DFT results

At the r2SCAN+rVV10 level, t-phase Hf₀.₅Zr₀.₅O₂ (space group P42/nmc) with 12.5 cation% Ce (epitaxially strained to the (001) plane of the polar phase at -2% biaxial strain, in its own lowest-energy orientation, single Hf₁₄Zr₁₄Ce₄O₆₄ SQS) shows a mean Bader net atomic charge on cerium of 2.42 e, a mean Bader net atomic charge on hafnium of 2.73 e, a mean Bader net atomic charge on zirconium of 2.69 e and a mean Bader net atomic charge on oxygen of -1.34 e.